| compound | case | functional | remark | segregation energy from the same sort of site in bulk CuAl2 (negative if bound) (most stable site) [eV] |
|---|---|---|---|---|
| interstitial O at the (101)[010] symmetric tilt grain boundary in θ-CuAl2 | 1.08 solute atoms per nm² | GGA-PBEsol | not checked against measurements; a lower structure of the clean boundary exists | -0.51 |